First-principles data

Compound  System  Method  Remark  Result
a free-standing (100) film of 6 cation layers cut from antipolar orthorhombic (Pbca) ZrO2  indexed on a 10.1 × 5.3 × 5.1 Å cell, at -1.5% biaxial strain, bare  r2SCAN+rVV10  not checked against measurements  mean cation Bader charge in cation layer 1 (counted from the surface, mean of both faces) 2.59 e; mean cation Bader charge in cation layer 2 (counted from the surface, mean of both faces) 2.67 e; mean cation Bader charge in cation layer 3 (counted from the surface, mean of both faces) 2.68 e
slab model of the monoclinic HfO2 (010) surface (P21/c, free-standing, 6 cation layers)  with 1 × (O replaced by 2 Cl) on each face per 26 Å² cell  r2SCAN+rVV10  not checked against measurements  mean cation Bader charge in cation layer 1 (counted from the surface, mean of both faces) 2.54 e; mean cation Bader charge in cation layer 2 (counted from the surface, mean of both faces) 2.65 e; mean cation Bader charge in cation layer 3 (counted from the surface, mean of both faces) 2.65 e
free-standing TiO2(110) (α-PbO2-type parent phase, Pbcn, No. 60, thickness of 6 cation layers)  indexed on a 4.5 × 5.5 × 4.9 Å cell, bare  r2SCAN+rVV10  not checked against measurements  mean cation Bader charge in cation layer 1 (counted from the surface, mean of both faces) 2.30 e; mean cation Bader charge in cation layer 2 (counted from the surface, mean of both faces) 2.35 e; mean cation Bader charge in cation layer 3 (counted from the surface, mean of both faces) 2.36 e
6-cation-layer free-standing (100) slab of NaCl-type AlN (Fm-3m)  bare  r2SCAN+rVV10  not checked against measurements  mean cation Bader charge in cation layer 1 (counted from the surface, mean of both faces) 2.44 e; mean cation Bader charge in cation layer 2 (counted from the surface, mean of both faces) 2.47 e; mean cation Bader charge in cation layer 3 (counted from the surface, mean of both faces) 2.47 e
freestanding Hf0.5Zr0.5O2 membrane with (110) faces and 8 cation layers, derived from the polar oIII polymorph (Pca2_1)  polar axis c, Hf and Zr in alternate planes, with 3 × (O replaced by NH) on each face per 37 Å² cell  r2SCAN+rVV10  not checked against measurements  mean cation Bader charge in cation layer 1 (counted from the surface, mean of both faces) 2.53 e; mean cation Bader charge in cation layer 2 (counted from the surface, mean of both faces) 2.58 e; mean cation Bader charge in cation layer 3 (counted from the surface, mean of both faces) 2.66 e; mean cation Bader charge in cation layer 4 (counted from the surface, mean of both faces) 2.67 e
a free-standing (111) film of 5 cation layers cut from cubic (fluorite, Fm-3m) CeO2  with 3 H2O taken up on each face per 51 Å² cell  r2SCAN+rVV10  not checked against measurements; sensitive to the arrangement of H  mean cation Bader charge in cation layer 1 (counted from the face with the higher vacuum level) 2.39 e; mean cation Bader charge in cation layer 2 (counted from the face with the higher vacuum level) 2.39 e; mean cation Bader charge in cation layer 3 (counted from the face with the higher vacuum level) 2.39 e; mean cation Bader charge in cation layer 4 (counted from the face with the higher vacuum level) 2.39 e; mean cation Bader charge in cation layer 5 (counted from the face with the higher vacuum level) 2.39 e
unsupported slab model of β-Ga2O3(100) built from 6 cation layers of the C2/m crystal  indexed on a 12.2 × 3.0 × 5.8 Å cell, 2×1 cell, with 1 × (O replaced by 2 Cl) on each face per 35 Å² cell  r2SCAN+rVV10  not checked against measurements  mean cation Bader charge in cation layer 1 (counted from the surface, mean of both faces) 1.90 e; mean cation Bader charge in cation layer 2 (counted from the surface, mean of both faces) 1.95 e; mean cation Bader charge in cation layer 3 (counted from the surface, mean of both faces) 1.96 e
free-standing wurtzite (P6_3mc) GaN(0001) slab with 4 cation layers  bare, faces named by its polarization as cut  r2SCAN+rVV10  not checked against measurements; the film left that phase as it relaxed, and what it became depends on the search  mean cation Bader charge in cation layer 1 (counted from the polarization's positive face) 1.63 e; mean cation Bader charge in cation layer 2 (counted from the polarization's positive face) 1.66 e; mean cation Bader charge in cation layer 3 (counted from the polarization's positive face) 1.66 e; mean cation Bader charge in cation layer 4 (counted from the polarization's positive face) 1.63 e